DFT (r2SCAN) predicts that intermetallic Sc7Al3 in Immm, orthorhombic has a nearest neighbours (Sc–Al) of 2.80 Å and a nearest neighbours (Sc–Sc) of 3.06 Å.
DFT (r2SCAN) predicts that intermetallic Y2Pt4AuGa3 in P-4m2, tetragonal has an electrons per atom (filled shells, Ga 4s) of 1.2, a band centre from the Fermi level (filled shells, Ga 4s) of -7.09 eV, an electrons per atom (filled shells, Ga 4p) of 2.3 and a band centre from the Fermi level (filled shells, Ga 4p) of -3.73 eV.
DFT (r2SCAN) predicts that intermetallic La2MgPd3Al4 in P-4m2, tetragonal has a colour CIELAB (L*) of 79, a colour CIELAB (a*) of -1, a colour CIELAB (b*) of 4 and a colour CIELAB (C*) of 4.
DFT (r2SCAN) gives yttrium scandium magnesium oxide (Y2ScMgO) in P4/mmm, tetragonal a wavelength (dip in reflectance) of 410 nm and a reflectance (dip in reflectance) of 43 %.
DFT (r2SCAN) predicts that niobium gallium carbide (Nb4GaC2) in Cmcm, orthorhombic has an electrons per atom (filled shells, C 2p) of 3.2 and a band centre from the Fermi level (filled shells, C 2p) of -4.36 eV.
r2SCAN+rVV10 gives C6H16Ag2Br4N2 in P2_1/c, monoclinic an electron mass (at 13° from c) of 0.64 m_e, an electron mass (along b) of 0.74 m_e and an electron mass (at 13° from the normal to the bc plane) of 0.86 m_e.
r2SCAN+SOC gives strontium calcium uranium sulfide (SrCa2US6) in R3, rhombohedral a valence spin splitting of 44 meV and a conduction spin splitting of 12 meV.
DFT (r2SCAN) predicts that strontium palladium oxide (Sr4Pd4O11) in Pm, monoclinic has an energy above hull of 93 meV/atom, a cohesive energy of 4.49 eV/atom and a density of 6.38 g/cm³.
DFT (r2SCAN) predicts that InBO3 in Pnma, orthorhombic has a field gradient Vzz (In) of 4.95 ×10²¹ V/m², a field gradient's asymmetry (In) of 0.81, a quadrupole coupling size (In) of 92.4 MHz, a highest NQR line (In) of 14.5 MHz, a field gradient Vzz (B) of 2.90 ×10²¹ V/m² and a field gradient's asymmetry (B) of 0.06.
DFT (r2SCAN) gives intermetallic Mg5Ir2AgIn2 in P4/mbm, tetragonal a mean Bader basin volume (Mg) of 6.8 Å³, a mean Bader basin volume (Ir) of 34.1 Å³, a mean Bader basin volume (Ag) of 34.7 Å³ and a mean Bader basin volume (In) of 26.1 Å³.
DFT (r2SCAN) gives intermetallic FePd6Ga in P4/mmm, tetragonal an electrons per atom (filled shells, Ga 4p) of 2.0 and a band centre from the Fermi level (filled shells, Ga 4p) of -3.90 eV.
DFT (r2SCAN) predicts that intermetallic Sr2Au2Sn3 in Cmcm, orthorhombic has a states at Fermi level with spin-orbit coupling of 0.34 per eV per atom.
r2SCAN shifted to the HSE06 gap gives CuS3O9 in Cc an onset of direct absorption at 1 per μm of 3.95 eV, a calculated onset above band gap of 0.02 eV, an onset of direct absorption at 10 per μm of 4.33 eV, a direct absorption at 589 nm of 0.00 per μm and an efficiency of an ideal solar cell 0.5 μm thick by direct absorption of 0.0 %.
DFT (r2SCAN) gives Rh2Pt8Sb in C2/m a nearest neighbours (Rh–Pt) of 2.72 Å, a nearest neighbours (Pt–Pt) of 2.76 Å and a nearest neighbours (Pt–Sb) of 2.80 Å.
DFT (r2SCAN) predicts that lanthanum aluminum germanide (La2Al2Ge) in Cmcm, orthorhombic has a magnetisation of 0.049 T and a spin polarisation at Fermi level of 16 %.
DFT (r2SCAN) gives 193Ir Mössbauer spectroscopy of intermetallic IrPd3Pt4 in I4/mmm, tetragonal an isomer shift against Ir metal (Ir) of -0.41 mm/s.